Computed values

Within HSE06, interstitial In in zinc-blende InP (F-43m) (charge +2, spin 1/2, about Td symmetry, nucleus: P with 4 In at 2.54 to 2.57 Å, 6.46 Å from the atom with the most spin, mean of 12 alike) (remark: the isotropic part lacks core polarization) is found to have a ³¹P principal hyperfine coupling constant (smallest in magnitude) of 12.2 MHz, a ³¹P principal hyperfine coupling constant (intermediate in magnitude) of 12.5 MHz and a strongest principal phosphorus-31 hyperfine coupling of 23.4 MHz.